* 4H SiC(11-20)/Ge2ON2(110) heterojunction: r2SCAN+rVV10 with HSE06 band edges valence band lineup (film measured from the substrate) 2.03 eV, conduction band lineup (film measured from the substrate) 0.710 eV
* Y4TeSe3 (space group P63/mmc): DFT-r2SCAN weight gain in the first step of magnesium uptake 5.0 %
* Ag(100) on a LaZn5(10-10) substrate: r2SCAN+rVV10 work of separation W_sep 2.08 J m-2, smallest cross-interface atomic separation 2.45 Å, ΔΦ (film relative to the substrate) 0.177 eV
* In0.5Al0.5As0.75P0.25/In0.6875Al0.3125As0.5P0.5 heterostructure, (001) orientation, at the in-plane lattice constant of InP: HSE06 with spin–orbit coupling conduction band lineup (second layer measured from the first layer) -0.143 eV, valence band lineup (first layer measured from the second layer) 0.00821 eV, computed band gap of the first layer 1.59 eV, computed band gap of the second layer 1.45 eV